First-principles data

Task: estimate the LAK on r2SCAN geometries result for an O atom (bonded to 2 In and 2 Ga at 1.93 to 2.32 Å) (the higher in coupling of 2 such) in amorphous indium-gallium oxide (1:2 In:Ga) (defect-free, quenched sample 4) (remark: such values missed their lab check; a learned potential made the glass).
Answer: ¹⁷O NMR quadrupolar coupling parameter C_Q 2.31 MHz

Q: What does LAK on r2SCAN geometries give for an O atom (bonded to 3 Ga at 1.85 to 1.90 Å) in amorphous Ga2O3 (defect-free, quenched sample 6) (remark: such values missed their lab check; a learned potential made the glass)?
A: The ¹⁷O NMR quadrupolar coupling parameter C_Q is 5.11 MHz.

Q: What does r2SCAN meta-GGA give for diffusion of the pair of substitutional S and a vacancy on Si sites along the (103)[010] symmetric tilt grain boundary in C11b WSi2 (remark: not checked against measurements)?
A: The segregation energy of the defect from the WSi<sub>2</sub> lattice interior (negative = trapped at the boundary) is -1.23 eV.

Task: estimate the HSE06 on r2SCAN geometries result for S on Sb's site at the Sb core of the 30° Shockley partial in AlSb in F-43m (Burgers vector 1/6⟨112⟩, line along ⟨110⟩, glide plane (111), core structure: glide set, with its core atoms paired along the line, one defect per 17.5 Å of line) (remark: the same calculation in r2SCAN missed its lab check in Si; includes the potential of a charged line, which depends on the cell).
Answer: dislocation binding energy for a Fermi level 0.14 eV above the valence band maximum, positive if attractive 0.27 eV and dislocation binding energy for a Fermi level 1.01 eV above the valence band maximum, positive if attractive 1.73 eV

Task: estimate the r2SCAN+rVV10 result for the reaction O-H* + SiMe(OMe)3 + H2O → O-SiMe(OMe)2* + MeOH + H2O (first ligand exchange) on α-cristobalite SiO2(101) with 4.9 single silanols per nm² (1.63 nm² cell).
Answer: highest occupied level of the slab relative to the vacuum level before the reaction -8.31 eV, E<sub>LUMO</sub> of the slab vs. vacuum (before the step) -1.60 eV and outward dipole moment of the cell at the transition state relative to the unreacted surface 0.30 e Å

Task: estimate the harmonic transition-state theory on RPBE//rev-vdW-DF2 result for the reaction SiH3CH3* → CH3* + SiH3* on Si-terminated CoSi2(111) precovered with 6.3 CH2CHCH2 per nm² (1.12 nm² cell) (remark: the surface itself rearranges; the barrier may be too high, as the path starts above the reactants' lowest state; a structure isn't fully relaxed; the layer rearranges into a higher form than its reference, and a lower one may exist; the search may have missed a lower arrangement of the layer; the barrier may be too low, as DFT didn't follow the whole path; the reactant is unbound in this method, so this means little).
Answer: log₁₀ of the forward rate constant k<sub>f</sub> (s⁻¹) at 200 °C -31.4, log₁₀ of the forward rate constant k<sub>f</sub> (s⁻¹) at 300 °C -23.9 and log₁₀ of the forward rate constant k<sub>f</sub> (s⁻¹) at 400 °C -18.7

Task: estimate the BEEF-vdW on rev-vdW-DF2 geometries result for an ordered monolayer of the thiol C4H10S (R-SH → RS* + ½ H2, R = butyl) on adsorbate-free W<sub>2</sub>N(001) (tetragonal, β-Mo<sub>2</sub>N prototype) (5.46 molecules per nm², 1 per cell) (remark: not checked against measurements; the uncoated surface has a lower, rebuilt form).
Answer: per-molecule reaction energy ΔE<sub>r</sub> (from the uncoated surface and gaseous reactant, ΔE<sub>r</sub> < 0 favorable) -2.10 eV

Q: What does RPBE give for chromium at the coincidence-lattice interface of ruthenium (0001) with the titanium-terminated (111) face of TiN (one solute atom per 1.01 nm², matched at 16:13 surface cells, rotated by 13.9°, TiN strained by 0.3% and 0.3%) (remark: the same calculation in r2SCAN missed its lab check; an idealized interface, with no sites tried inside the TiN; the conductor would break within itself first)?
A: The Rice-Wang strengthening energy per solute atom (positive = strengthening, negative = embrittling), solute remaining on the TiN surface is 0.91 eV.

Q: What does rev-vdW-DF2 give for RuCp2 on bare Ru(0001) (coverage 0.99 per nm², intact) (remark: the same calculation in r2SCAN+rVV10 missed its lab check; partly dissociated, with a bond stretched by over 18%)?
A: The adsorption energy E<sub>ads</sub> (negative = exothermic) is -2.54 eV.

Q: What does HSE06 hybrid DFT give for a Fe dopant on a Si site in 4H-silicon carbide in P6<sub>3</sub>mc (on the hexagonal site of Si, net spin 3 μB at charge +1 and 4 μB at charge 0) (remark: the spin is unsure; such values missed their lab check)?
A: The structural relaxation energy of the q = +1 state from the atomic positions of the q = 0 state is 0.28 eV, the S (q = +1, from the q = 0 geometry) is 4.1, the effective vibrational energy ħΩ of the charge +1 state along the +1/0 configuration coordinate is 56 meV, the structural relaxation energy of the q = 0 state from the atomic positions of the q = +1 state is 0.30 eV, the S (q = 0, from the q = +1 geometry) is 4.3 and the effective vibrational energy ħΩ of the charge 0 state along the +1/0 configuration coordinate is 61 meV.

Q: What does r2SCAN meta-GGA give for H at an interstitial site complexed with a B dopant on an In site in zinc-blende indium(III) phosphide (charge -1, atom: B with 1 H at 1.21 Å and 3 P at 2.05 Å, part of the defect)?
A: The ground-state q<sub>Bader</sub>(B) is 0.97 e.

Q: What does r2SCAN ΔSCF on r2SCAN+rVV10 geometries give for a surface Mg atom (bonded to 5 O, and to O of the adsorbate; 0.1 Å above the adsorbate-free surface's top heavy atom; one of 2 alike) beside reacted hexafluoroacetylacetone (enol) (split into C5HF6O2 (on Mg) and H (on O)) on bare MgO (100) substrate (coverage 0.71 per nm²) (remark: its lab check passed, but had no case like this; its calibration, in a metal, may not carry over; other products may be lower)?
A: The E<sub>B</sub>(Mg 2p3/2) (adsorbate-free surface E<sub>vac</sub> = 0, calibrated to one experimental line) is 54.02 eV.

Task: estimate the r2SCAN on HSE06 geometries result for Rh at an interstitial site in diamond cubic silicon in Fd-3m (charge +1, spin 1, about Td symmetry).
Answer: spin population summed over all Rh atoms 0.69 electrons and spin population summed over all Si atoms 1.31 electrons

Task: estimate the transition-state theory on HSE06-D3(BJ)//r2SCAN+rVV10 result for the reaction AsH3(g) → AsH2* + H* (dissociative adsorption; AsH2 goes to the Ge atom and H to the P atom) at the two atoms of one dimer (bare Ge and bare P) on clean Ge(001)-2×1 (2.56 nm² cell) (remark: r2SCAN+rVV10 missed its lab check on barriers; its electronic state is in doubt; the adsorbed state is at another site).
Answer: log10 k (s⁻¹) for barrier crossing from the adsorbed state, 300 °C 4.8, log10 k (s⁻¹) for barrier crossing from the adsorbed state, 400 °C 5.9 and log10 k (s⁻¹) for barrier crossing from the adsorbed state, 500 °C 6.8

Q: What does PBEsol on r2SCAN+rVV10 geometries give for ferroelectric orthorhombic (Pca2_1) Hf<sub>0.5</sub>Zr<sub>0.5</sub>O<sub>2</sub>(001) sandwiched between RuAl(110) electrodes under short-circuit conditions (8 cation planes thick, ordered alloy, CsCl-type RuAl strained to fit the film, abrupt single-domain model, polarization counted from cubic fluorite, with 1/2 O removed and 1/2 F added for each outermost cation at its top interface, at the bottom electrode) (remark: the same calculation in r2SCAN+rVV10 missed its lab check; includes any change in the interface's bonding)?
A: The ΔΦ<sub>B</sub> for electrons (P away from electrode − P toward electrode) is -0.02 eV.

Task: estimate the HSE06 hybrid DFT result for an Al atom (bonded to 5 O at 1.85 to 1.93 Å; 2.3 Å from the defect's centre; 0.7 Å into the amorphous Al2O3 from the interface) at an O vacancy (charge 0; 0.4 Å into the amorphous Al2O3 from the interface) in a stack of amorphous Al2O3 on amorphous In3GaZn2O8 (remark: one small model of the interface).
Answer: IAO partial charge on Al in the ground state 1.19 e

Q: What does ωB97M-V/SMD//B3LYP-D4 with no outer waters give for the aqueous equilibrium [Y(C2H3O2)(H2O)6]²⁺ + C2H3O2⁻ ⇌ [Y(C2H3O2)2(H2O)5]⁺ + H2O (ligand, in any protonation state: acetate) (remark: this method missed its lab check; the method's mean absolute error on like measurements is 9.3 log units)?
A: The binding constant expressed as log10 K at 25 °C is 8.3 and the standard molar Gibbs energy of reaction at 25 °C is -47.2 kJ mol⁻¹.

Task: estimate the LAK on r2SCAN geometries result for an O atom (bonded to 2 In, 1 Ga and 1 Zn at 1.90 to 2.40 Å) in amorphous multicomponent oxide with In, Ga and Zn cations in a mole ratio of 2:3:1 (defect-free, quenched sample 8) (remark: such values missed their lab check; a learned potential made the glass).
Answer: ¹⁷O NMR quadrupolar coupling parameter C_Q 3.63 MHz

Q: What does HISS give for interstitial Si near the interface of SiO2 on Si(001) (model 3) (4.2 Å into the amorphous SiO2 from interface 1, bonded to 4 O at charge +2, bonded to 3 O + 1 Si at charge 0) (remark: one site in one model; the defect moves or rebonds away from this site; the same calculation in HSE06 missed its lab check)?
A: The effective correlation energy U (negative for negative-U behavior), charge state +1 is 0.90 eV.

Task: estimate the HSE06 hybrid DFT result for an O atom (bonded to 1 Si at 1.63 Å and 1 Al at 1.69 Å with an angle of 124°; 4.7 Å from the defect's centre; 0.8 Å into the amorphous SiO2 from the interface) at interstitial H (charge -1; 2.2 Å into the amorphous Al2O3 from the interface) in a stack of amorphous Al2O3 on amorphous SiO2 (remark: one small model of the interface; includes a wider rearrangement of the stack).
Answer: IAO partial charge on O in the ground state -0.93 e

Task: estimate the DD-PBE0 on HSE06 geometries result for an Y dopant on a Zr site complexed with a P dopant on a Si site in zircon (ZrSiO<sub>4</sub>) (charge +1, spin 1/2, about Cs symmetry, nucleus: Zr with 8 O at 2.06 to 2.28 Å, 2.28 Å from the atom with the most spin) (remark: the isotropic part is numerically unsure by about 3 MHz; the isotropic part lacks core polarization).
Answer: ⁹¹Zr Fermi contact term A<sub>iso</sub> 6.51 MHz

Task: estimate the r2SCAN meta-GGA result for the C interstitial near the Al<sub>2</sub>O<sub>3</sub>/4H-SiC(0001) interface (0.7 Å into the amorphous Al2O3 from interface 1, the Si face, (0001), of 4H-SiC against Al2O3, bonded to 1 C + 3 Si at charge +2, bonded to 4 Si at charge -2, Fermi level at the VBM of 4H-SiC, against graphite) (remark: one site in one model; includes a wider rearrangement of the stack; its depth differs with its charge; not checked against measurements).
Answer: E<sub>f</sub> (q = +2) 1.88 eV and E<sub>f</sub> (q = +1) 4.16 eV

Task: estimate the HSE06 ΔSCF on r2SCAN+rVV10 geometries result for an F atom (bonded to Mo, and to La of the surface) of intact adsorbed MoF6 on bare hexagonal La2O3(0001) (coverage 0.83 per nm²) (remark: its lab check passed, but had no case like this; partly dissociated, with a bond stretched by over 18%; at best metastable, as a reacted form is lower; a bond of the surface opens; a little less sure, as it converged slowly).
Answer: E<sub>B</sub>(F 1s) (adsorbate-free surface E<sub>vac</sub> = 0, calibrated to one experimental line) 689.28 eV

Task: estimate the ωB97M-V/C-PCM//B3LYP-D4 result for the wet-chemical oxidation of silicon by an aqueous NH<sub>3</sub>/H<sub>2</sub>O<sub>2</sub> mixture as modeled at the Si-Si bond of the Si(SiH<sub>3</sub>)<sub>2</sub>F-SiH<sub>3</sub> cluster (3 further explicit waters, etchant at 1 mol/L, its parts already together, multistep oxidation) (remark: this method missed its lab check).
Answer: Δ‡G at 25 °C (greatest increase from the reactants or any preceding local minimum) 37.9 kJ mol⁻¹ and log10 of the Eyring rate constant per bond (s⁻¹) at 25 °C and 1 M preassociated etchant 6.2

Task: estimate the collision-limit rate theory on r2SCAN-D4//ωB97X-D3(BJ) result for the metathesis reaction ScH<sub>2</sub>Cl + AlH<sub>3</sub> → ScH<sub>3</sub> + AlH<sub>2</sub>Cl in the gas phase (remark: not checked against measurements; no saddle was found, and the real rate may be far lower; the pair may be trapped as a complex).
Answer: log10 k<sub>∞</sub> at 100 °C (upper limit, k<sub>∞</sub> in cm³ molecule⁻¹ s⁻¹) -19.4, log10 k<sub>∞</sub> at 200 °C (upper limit, k<sub>∞</sub> in cm³ molecule⁻¹ s⁻¹) -17.2, log10 k<sub>∞</sub> at 300 °C (upper limit, k<sub>∞</sub> in cm³ molecule⁻¹ s⁻¹) -15.8 and log10 k<sub>∞</sub> at 400 °C (upper limit, k<sub>∞</sub> in cm³ molecule⁻¹ s⁻¹) -14.8

Q: What does rev-vdW-DF2 give for Si/Ti-terminated Ti<sub>5</sub>Si<sub>3</sub>(0001) bearing a Cp adlayer (1.44 nm² cell) (remark: the surface itself rearranges; the program warned about an electronic state)?
A: The work function at a coverage of 2.8 per nm² is 3.82 eV and the mean atoms-in-molecules (Bader) net charge per adsorbate at 2.8 per square nanometre is -0.70 e.

Task: estimate the PBEsol on r2SCAN+rVV10 geometries result for a vacuum-separated Hf<sub>0.5</sub>Zr<sub>0.5</sub>O<sub>2</sub> (001) slab containing 6 cation layers and constructed from the monoclinic structure (space group P21/c) (Hf and Zr in alternate planes, 2×1 cell, bare, doped with 1 Mg for Hf and 1 O vacancy per 53 Å² cell, dopants in the second cation layer at the face with the lower vacuum level before doping) (remark: the same calculation in r2SCAN+rVV10 missed its lab check).
Answer: Mg dopant segregation energy from the center of the film (negative favors segregation) -0.590 eV per Mg

Q: What does r2SCAN meta-GGA give for H at an interstitial site complexed with a F dopant on an O site in alpha-quartz germania in P3<sub>1</sub>21 (charge 0, C1 symmetry)?
A: The H-Ge bond distance at the defect site is 1.488 Å, the F-Ge bond distance at the defect site is 1.739 Å and the total spin moment m<sub>spin</sub> is 0 μ_B.

Q: What does r2SCAN+rVV10 give for a shorted capacitor of wurtzite Ga0.67Sc0.33N (0001) between N-ended VN(111) electrodes (8 cation planes thick, ordered alloy with zigzag chains of the rarer cation, rock-salt VN strained to fit the film, abrupt single-domain model) (remark: not checked against measurements)?
A: The average out-of-plane polar cation–anion displacement in the bulk is 0.58 Å.

Q: What does r2SCAN meta-GGA give for a Mn dopant on a Rh site in cubic rhodium aluminide (RhAl) in Pm-3m (remark: not checked against measurements)?
A: The defect formation energy of dissolved Mn, chemical potentials fixed by bulk Mn and bulk Rh is 1.93 eV.

Q: What does HSE06-D3(BJ) on r2SCAN+rVV10 geometries give for free-standing graphene with a 16-atom hole (four rings, fused as in pyrene) whose 10 rim atoms each carry one F (in a periodic sheet of 122 atoms) (remark: the spin state depends on the k-mesh)?
A: The total spin moment M<sub>s</sub> is 0.95 μ_B.

Task: estimate the r2SCAN meta-GGA result for Zn at an interstitial site in wurtzite gallium(III) nitride in P6<sub>3</sub>mc (neutral).
Answer: 2nd to 3rd shortest Zn–Ga interatomic distance 2.37 Å, Zn–Ga stretching force constant for the 2nd to 3rd nearest Ga atoms 7.4 eV/Å², Zn–Ga distance (4th to 5th nearest Ga atoms) 2.58 Å and Zn–Ga stretching force constant for the 4th to 5th nearest Ga atoms 3.4 eV/Å²